Computed values

C1 Si1 (F-43m), under negative hydrostatic pressure by r2SCAN meta-GGA => deformation energy at mean linear strain ε_m = 0.8% 4.1 meV atom⁻¹, deformation energy at mean linear strain ε_m = 2% 24.7 meV atom⁻¹, deformation energy at mean linear strain ε_m = 4% 93.7 meV atom⁻¹, deformation energy at mean linear strain ε_m = 6% 199.3 meV atom⁻¹, deformation energy at mean linear strain ε_m = 8% 335.2 meV atom⁻¹, deformation energy at mean linear strain ε_m = 10% 495.3 meV atom⁻¹
SiO2 (P41212), α-cristobalite structure, in tension along [110], other stresses relaxed by r2SCAN meta-GGA (remark: past the first instability in r2SCAN) => E_strain at tensile strain ε = 7.5% 15.0 meV atom⁻¹, E_strain at tensile strain ε = 10% 27.2 meV atom⁻¹, E_strain at tensile strain ε = 12.5% 43.2 meV atom⁻¹, E_strain at tensile strain ε = 13.1% 47.9 meV atom⁻¹, E_strain at tensile strain ε = 13.8% 52.7 meV atom⁻¹, E_strain at tensile strain ε = 14.4% 57.9 meV atom⁻¹
N1 Nb1 (Fm-3m), fully relaxed (110)[001] shear deformation by r2SCAN meta-GGA (remark: in r2SCAN the structure is unstable, or nearly so, even before it's strained) => E_strain at shear strain γ = 15.8% 60.8 meV atom⁻¹, E_strain at shear strain γ = 17.5% 72.6 meV atom⁻¹, E_strain at shear strain γ = 21% 98.7 meV atom⁻¹, E_strain at shear strain γ = 24.5% 131.3 meV atom⁻¹, E_strain at shear strain γ = 28% 172.7 meV atom⁻¹, E_strain at shear strain γ = 31.5% 226.1 meV atom⁻¹
Be (P63/mmc), in shear on (0001) along [1-100], other stresses relaxed by r2SCAN meta-GGA => E_strain at shear strain γ = 1.4% 0.8 meV atom⁻¹, E_strain at shear strain γ = 3.5% 5.3 meV atom⁻¹, E_strain at shear strain γ = 7% 20.6 meV atom⁻¹, E_strain at shear strain γ = 10.5% 44.7 meV atom⁻¹, E_strain at shear strain γ = 12.2% 59.2 meV atom⁻¹, E_strain at shear strain γ = 14% 74.5 meV atom⁻¹
Fe (Im-3m), in shear on (110) along [001], other stresses relaxed by DFT (PBEsol) (remark: past the first instability in PBEsol) => E_strain at shear strain γ = 24.5% 201.4 meV atom⁻¹, E_strain at shear strain γ = 28% 251.0 meV atom⁻¹, E_strain at shear strain γ = 31.5% 300.3 meV atom⁻¹, E_strain at shear strain γ = 35% 347.5 meV atom⁻¹
Al1 N1 (P63mc), ordered substitutional alloy with Bi occupying 1/8 of the N sites, wurtzite, charge-neutral Al8N7Bi supercell, space group P3m1, uniaxial tension along [0001], other stress components relaxed by r2SCAN meta-GGA => E_strain at tensile strain ε = 1% 1.2 meV atom⁻¹, E_strain at tensile strain ε = 2.5% 7.5 meV atom⁻¹, E_strain at tensile strain ε = 5% 28.8 meV atom⁻¹, E_strain at tensile strain ε = 7.5% 61.0 meV atom⁻¹, E_strain at tensile strain ε = 8.8% 79.8 meV atom⁻¹, E_strain at tensile strain ε = 9.4% 89.6 meV atom⁻¹
CdTe (F-43m), in shear on (001) along [110], other stresses relaxed by r2SCAN meta-GGA => E_strain at shear strain γ = 1.4% 0.4 meV atom⁻¹, E_strain at shear strain γ = 3.5% 2.7 meV atom⁻¹, E_strain at shear strain γ = 7% 10.7 meV atom⁻¹, E_strain at shear strain γ = 10.5% 24.0 meV atom⁻¹, E_strain at shear strain γ = 14% 42.2 meV atom⁻¹, E_strain at shear strain γ = 17.5% 65.1 meV atom⁻¹
C1 Mo2 (Pbcn), ζ-Fe2N structure type, a < c < b setting, uniaxial tensile stress along [100] with all other stress components relaxed to zero by r2SCAN meta-GGA => E_strain at tensile strain ε = 13.8% 152.6 meV atom⁻¹, E_strain at tensile strain ε = 15% 173.6 meV atom⁻¹, E_strain at tensile strain ε = 15.3% 178.5 meV atom⁻¹, E_strain at tensile strain ε = 15.6% 183.1 meV atom⁻¹, E_strain at tensile strain ε = 16.2% 192.3 meV atom⁻¹, E_strain at tensile strain ε = 17.5% 210.4 meV atom⁻¹